DFT-PBEsol run on Rb2AgRhI6 [P-3m1] (remark: without LO-TO splitting) finished: highest optical phonon frequency at Γ = 209 cm^-1
DFT-r2SCAN run on CsAsO3 [Cmc21] (remark: without LO-TO splitting) finished: highest optical phonon frequency at Γ = 940 cm^-1
r²SCAN+rVV10 run on TlBiCl4 [P2/c] (remark: without LO-TO splitting) finished: highest optical phonon frequency at Γ = 275 cm^-1
r²SCAN+rVV10 run on monoclinic LiV₂O₅F [No. 8] (remark: without LO-TO splitting) finished: highest optical phonon frequency at Γ = 1024 cm^-1